At the r2SCAN molecular dynamics level, one impact of a neutral 5 eV H atom on clean (100) surface of TiN (incidence along the surface normal, lateral distance 1.08 Å to an N at the top and 1.12 Å to a Ti 0.2 Å below the top, slab temperature 0 K) (remark: the total energy wasn't well conserved; one trajectory, not a mean; leaves out the loss to the electrons, which may be larger) shows a max. recoil energy (target Ti atoms) of 0.46 eV and a max. recoil energy (target N atoms) of 0.45 eV.